We ran optB86b-vdW on monoclinic AgGaP₂S₆ (C2, monoclinic) and found that its atomic volume is 20.6 Å³/atom.
We ran r2SCAN on rhombohedral V₂AlB₅ (R3̄m, rhombohedral) and found that its formation enthalpy is -0.55 eV atom⁻¹.
When the (001) facet of tetragonal KHf₃Sb₂ (P4/mmm, tetragonal) (different surface termination) is calculated with r²SCAN+rVV10, the surface energy γ is 0.74 J/m2.
We ran r2SCAN on cubic Ba₂HfSiO₆ (Fm3̄m, cubic) and found that its self-trapping energy of the hole polaron is 0.32 eV and its self-trapped hole level depth is 1.22 eV.
When orthorhombic Y₃Cu₄Ge₄ (Immm, orthorhombic) is calculated with r2SCAN, the ρ_calc is 7.00 g/cm3, the atomization energy per atom is 4.65 eV atom⁻¹ and the density of states at the Fermi level is 0.20 per eV per atom.
We ran r2SCAN on TbNi3CuIn (R3m) and found that its formation enthalpy is -0.35 eV atom⁻¹.
We ran PBEsol on TiC on GaN with a 14-plane AlN interlayer (strain −2%, indium in plane no. 3 of the channel) (remark: planes in order from the GaN) and found that its 2DEG sheet density is 19.9 10¹²/cm², its average barrier height is 2.31 eV, its smallest out-of-plane buckling of a nitride atomic layer is 0.59 Å, its depth of the confined electron gas is 5.74 Å and its subband level spacing ΔE_sub is 1.14 eV.
When the (101̄0) facet of NiAs-type NbS is calculated with PBE, the surface energy γ is 0.83 J/m2.